DFT results

Rb<sub>2</sub>NpBr<sub>2</sub>Cl<sub>4</sub> (space group I4/mmm)
functional: r2SCAN+U
magnetic moment: 0.00 Bohr magnetons per atom